Formula & Case & Functional & Remark & Result \\
\hline
clean Ge(001)-2x1 & reaction SiH3CH3(g) → SiH2CH3* + H* (dissociative adsorption; SiH2CH3 goes to the Ga atom and H to the Ge atom) at the two atoms of one dimer (bare Ge and bare Ga), surface cell area 2.56 nm² & r2SCAN+rVV10 & one fragment hasn't reached its own site; other bonds change too & zero-point correction to ΔE$_{rxn}$, from the separated reactants to the product 0.00 eV \\
N adatom layer on CoAl(110) terminated by both Al and Co atoms & 0.91 nm² surface supercell & r2SCAN+rVV10//rev-vdW-DF2 & not checked against measurements; the surface itself rearranges; lies above a mixture of thinner and denser layers in rev-vdW-DF2; the energy of spin polarization is rev-vdW-DF2's; the slab's lower magnetic state isn't used & mean energy of formation per adsorbate from N$_2$(g) at 8.8 per nm² -0.36 eV \\
antipolar Pbca phase of HfO$_2$ with 3.12% cation-site Nb and 1.56% anion-site N substitution & zero pressure, one Hf$_{31}$NbO$_{63}$N SQS & LDA & not checked against measurements & smallest pseudocubic lattice constant 4.945 Å; intermediate pseudocubic lattice parameter 4.998 Å; long-axis lattice parameter of the pseudocubic cell 5.177 Å \\
Si vacancy close to the interface of a Si$_{0.75}$Ge$_{0.25}$ epilayer pseudomorphically strained to Si(001) & Si$_{0.75}$Ge$_{0.25}$ side of interface 1, depth 2.1 Å, 4 Si first neighbours & HISS & one site in one model; one charge is only metastable; a nearby site is lower; a lower state of another sort isn't counted; the same calculation in HSE06 missed its lab check & ε(+2/+1) − E$_{VBM}$, Si$_{0.75}$Ge$_{0.25}$ -0.15 eV \\